Computed values

Q: What does DFT (PBEsol) give for substitutional Sn on the Ga site in LiIrGa<sub>2</sub> (#225) (substitution level 1/16)?
A: The electronic density of states near the Fermi level (within about 0.4 eV) is 0.410 states/eV per atom.

Q: What does PET-OMat-S (machine-learned potential) give for Ti<sub>4</sub>Rh<sub>8</sub>NiPd<sub>3</sub> (#139)?
A: The average volume per atom is 14.2 Å³ per atom.

Task: estimate the r²SCAN+D3(BJ) result for substitutional P on the O site (site 1 of 6) in Y<sub>4</sub>Zr<sub>3</sub>O<sub>12</sub> (#2) (substitution level 1/24).
Answer: net μ<sub>spin</sub> per cell 1 Bohr magnetons and maximum local spin moment 0.425 Bohr magnetons

Task: estimate the r²SCAN+D3(BJ) result for MgAgCl<sub>3</sub> (#148).
Answer: average volume per atom 21.8 Å³ per atom

Q: What does r²SCAN+D3(BJ) give for Y<sub>4</sub>SiAs<sub>2</sub>Se(100) surface (#119) (14.3 Å thin film)?
A: The work function Φ is 3.85 eV.

Q: What does DFT (r2SCAN) give for WCo<sub>3</sub>Al<sub>2</sub>(101) surface (#123) (5.3 Å thin film)?
A: The work function Φ is 4.07 eV.

Q: What does DFT (r2SCAN) give for AgZn<sub>2</sub>AlSe<sub>4</sub>(100) surface (#121) (8.6 Å thin film)?
A: The valence band maximum below the vacuum level is 5.97 eV.

Task: estimate the hybrid DFT (HSE06) result for CdAuSn (#216).
Answer: electronic density of states near the Fermi level (within about 0.4 eV) 0.268 states/eV per atom